{"compound": "PdCrO4", "space_group": "Cmcm", "method": "DFT (r2SCAN)", "enthalpy of formation [eV/atom]": -1.3}
{"compound": "monoclinic C₁₀H₁₀F₂N₂O₄", "space_group": "#4", "method": "r2SCAN+rVV10", "electron effective mass [m_e]": 12.00}